Task: estimate the r2SCAN+rVV10 result for the reaction BuSH → SBu* + H* (by S-H scission; BuSH = butanethiol) on a-MoO3 surface (4.1 OH nm⁻²) representing the native oxide of molybdenum (simulation cell cross-section 1.46 nm²) (remark: this method missed its lab check on barriers; from a constrained structure, not a true saddle; one patch of a glass that a learned potential made).
Answer: activation barrier from the adsorbed state 1.29 eV and transition-state energy relative to the separated reactants 0.40 eV

Q: What does scalar-relativistic r2SCAN give for an isolated pair of neutral Xe and Os atoms (lowest electronic state found, spin-unrestricted)?
A: The spin-squared expectation value ⟨S²⟩ at 2.6 Å is 6.01, the spin-squared expectation value ⟨S²⟩ at 2.8 Å is 6.01, the spin-squared expectation value ⟨S²⟩ at 3 Å is 6.01 and the spin-squared expectation value ⟨S²⟩ at 3.25 Å is 6.01.

Q: What does rev-vdW-DF2 give for CH3NC(CH3)N* dissociation to CH3C(N)NCH2* + H* at the (111) surface of copper (remark: not checked against measurements)?
A: The ΔE_rxn (species adsorbed separately) is 0.78 eV.

Q: What does ωB97M-V//r2SCAN+rVV10 give for adsorbed IF5 on alpha-cristobalite SiO2(101), 4.9 single SiOH/nm² (associative (non-dissociative) adsorption at 0.61 nm⁻²) (remark: the same calculation in r2SCAN+rVV10 missed its lab check)?
A: The binding energy to the surface (negative if bound) is -0.69 eV.